## CuAuZnSnSe4 [I-4]
HSE06 hybrid DFT results
calculated band gap: 0.45 eV

## trigonal Ba2SH2 [P-3m1, No. 164], at 3 GPa
SevenNet-0 (machine-learned potential) results
volume: 24.2 Å³ per atom

## tetragonal ordered Mg0.5Zn0.5Zr2 [P4/mmm, No. 123]
r2SCAN meta-GGA results
density of states within about 0.2 eV of the Fermi level: 0.898 states/eV per atom
Drude plasma energy (mean over directions): 3.426 eV
Drude plasma energy (in the basal plane): 3.719 eV
Drude plasma energy (along c): 2.748 eV
resistivity times mean free path, ρλ (mean over directions): 14.74 10⁻¹⁶ Ω m²
resistivity times mean free path, ρλ (in the basal plane): 12.32 10⁻¹⁶ Ω m²

## rhombohedral lithium rhenium chloride (Li2ReCl6) [R-3, No. 148]
rVV10 results
lowest optical phonon at the zone centre (negative if imaginary): 92.86 cm⁻¹

## Hf2ZrSe6 [R-3]
DD-r²SCANH results
calculated smallest direct gap: 1.921 eV

## CuMoO4-III
r2SCAN meta-GGA results
remark: not the ground state; without LO-TO splitting
highest zone-center phonon: 875 cm⁻¹

## Sr2Au3Pb [R-3m]
PET-OMat-S (machine-learned potential) results
remark: without LO-TO splitting
highest zone-center phonon: 132 cm⁻¹

## tetragonal lead cadmium sulfide (Pb4CdS5) [I4, No. 79]
r2SCAN meta-GGA results
hole mass (harmonic mean over directions): 0.366 m_e

## Mg4TeSe3 [Pm-3m], -2% biaxial strain in the (111) plane
mBEEF results
volume: 21.1 Å³ per atom

## tetragonal potassium zinc oxide (K2ZnO2) [I4/mmm, No. 139]
SevenNet-0 (machine-learned potential) results
lowest optical phonon at the zone centre (negative if imaginary): 78.48 cm⁻¹

## orthorhombic indium tin fluoride (InSnF5) [Immm, No. 71], +1.5% biaxial strain in the (001) plane, other dimensions held
DD-RSH-CAM results
calculated smallest direct gap: 5.950 eV

## tetragonal Ba2Cd2P2O [I4/mmm, No. 139]
r2SCAN meta-GGA results
remark: doubtful: the gap is so narrow that the bands may be crossed or inverted
calculated smallest direct gap: 0.206 eV